First-principles data

* 4H-SiC crystal grown in hydrogen (10^−1 bar, 1700 °C, anion share 1) with Al incorporated at 10^19.4 cm⁻³: VASP (PBEsol with hybrid band edges) (remark: hydrogen from H2 or its compound with the anion, whichever gives it the lower chemical potential) log10 hole carrier concentration (cm-3) 16.98, base-10 logarithm of the compensating charge per cubic centimeter 16.35, μ − μ_sat -0.159 eV